[GGA-PBE] Fe2O3 (ferric oxide) (space group C2/c): computed direct gap Eg^dir = 0.90 eV; vs experimental value: Fe2O3 (corundum, R-3c): smallest direct gap 2.58 eV (photoelectrochemical spectral response)
[GGA-PBE] Sc3TlB (space group Pm-3m): formation energy from the elements = -0.36 eV/atom
[r2SCAN+rVV10] NaFePdF6 (space group R3): site magnetic moment (max.) = 3.93 μB, magnetisation μ0M = 0.29 T, energy gain of the FM state over the most stable alternative spin configuration = 62 meV per magnetic atom
[r2SCAN with spin-orbit coupling] CsCuHfTe2S (space group Cmcm): r2SCAN spin splitting at the valence band maximum = 0.000 meV, r2SCAN Rashba coefficient αR at the valence band maximum = 0.00 eV Å, conduction-band-edge spin splitting calculated with r²SCAN = 0.000 meV, CBM Rashba splitting parameter calculated with r²SCAN = 0.00 eV Å, valley splitting at the valence band maximum (r2SCAN) = 0.000 meV